Computed values

orthorhombic In3AsSe2S in Pmn21 | r2SCAN+rVV10 and r2SCAN | elastic tensor component C11: 76.0 GPa | elastic tensor component C12: 8.7 GPa | elastic tensor component C13: 21.9 GPa | elastic tensor component C22: 58.2 GPa | elastic tensor component C23: 22.7 GPa | elastic tensor component C33: 40.0 GPa
Pb2TiO(SeO3)2ClF in P21 | r²SCAN | elastic tensor component C44: 25.6 GPa | elastic tensor component C55: 24.5 GPa | elastic tensor component C66: 30.3 GPa | elastic tensor component C15: 8.0 GPa | elastic tensor component C25: 5.9 GPa | elastic tensor component C35: 5.9 GPa
orthorhombic CaAl2SiN4 in Pmn21 | r²SCAN | elastic tensor component C11: 304 GPa | elastic tensor component C12: 158 GPa | elastic tensor component C13: 115 GPa | elastic tensor component C22: 263 GPa | elastic tensor component C23: 76.7 GPa | elastic tensor component C33: 364 GPa
V3WSe8 in Cm | r2SCAN+U+rVV10 and PBEsol+U | elastic tensor component C44: 46.7 GPa | elastic tensor component C55: 13.6 GPa | elastic tensor component C66: 13.9 GPa | elastic tensor component C15: 0.7 GPa | elastic tensor component C25: -6.6 GPa | elastic tensor component C35: -11.9 GPa
monoclinic ScAl7N8 in Cm | r²SCAN | elastic tensor component C44: 108 GPa | elastic tensor component C55: 110 GPa | elastic tensor component C66: 110 GPa | elastic tensor component C15: -1.8 GPa | elastic tensor component C25: 4.1 GPa | elastic tensor component C35: -0.3 GPa
InAlSb2 in P-4m2 | r2SCAN+rVV10 and r2SCAN | elastic tensor component C11: 93.0 GPa | elastic tensor component C12: 23.1 GPa | elastic tensor component C13: 39.5 GPa | elastic tensor component C33: 75.0 GPa | elastic tensor component C44: 34.4 GPa | elastic tensor component C66: 18.3 GPa
BeSnAsP in I212121 | r²SCAN | elastic tensor component C11: 122 GPa | elastic tensor component C12: 51.1 GPa | elastic tensor component C13: 47.6 GPa | elastic tensor component C22: 123 GPa | elastic tensor component C23: 48.2 GPa | elastic tensor component C33: 122 GPa
orthorhombic Ba3CrO6 in Cmc21 | r²SCAN | elastic tensor component C44: 12.5 GPa | elastic tensor component C55: 15.7 GPa | elastic tensor component C66: 14.0 GPa